Computed values

- TaTi2SnSe8 (space group P2/m): optB88-vdW N(E) within ~0.4 eV of EF 0.358 states/eV per atom
- TaMoSe4 (space group Cm), neutral Se vacancy (V_Se) (site 1 of 4), supercell of 36 atoms: DFT (r2SCAN) N(E) within ~0.4 eV of EF 0.407 states/eV per atom
- TaMoN2 (space group P3m1), C substituting for N (site 4 of 4), 25% C: SCAN (remark: doubtful: the average over energy may be far from the value at the Fermi level itself, and can even change the other way) N(E) within ~0.4 eV of EF 0.363 states/eV per atom
- ordered In0.25Ga0.25Al0.5Sb (space group P222), Cd dopant on an Al site (Cd_Al) (6-fold site), site fraction 1/8: DFT-PBEsol N(E) within ~0.4 eV of EF 0.373 states/eV per atom
- Ru3IrO8 (space group C2/m): PBE+rVV10L N(E) within ~0.4 eV of EF 0.549 states/eV per atom
- Cu2MnGaTe4 (space group I-4), Cd substituting for Ga, 1 in 4: DFT-PBE N(E) within ~0.4 eV of EF 0.344 states/eV per atom, spin polarisation of the electronic states near the Fermi level 66.53 %, net magnetic moment of the simulation cell (spin only) 15.03 Bohr magnetons, highest spin moment of any atom 3.746 Bohr magnetons
- ScV4N5 (space group P4/mmm): DFT-PBEsol N(E) within ~0.4 eV of EF 0.610 states/eV per atom
- Ti4C3N (space group R-3m), neutral C-on-N antisite defect (C_N), supercell of 32 atoms: DFT-PBEsol N(E) within ~0.4 eV of EF 0.196 states/eV per atom